Computed values

TiV3O9 [Cc]; r²SCAN+U; N$_{V}$ (300 K) 3.7e+20 cm⁻³; spacing between the uppermost valence band and the next one of like spin 0.00 eV; magnitude of the VBM offset between spin channels 2.25 eV
Tl$_{2}$Ca$_{2}$PuO$_{6}$ [C2/m, monoclinic]; r2SCAN meta-GGA; N$_{V}$ (300 K) 1.1e+20 cm⁻³; spacing between the uppermost valence band and the next one of like spin 0.68 eV; magnitude of the VBM offset between spin channels 0.78 eV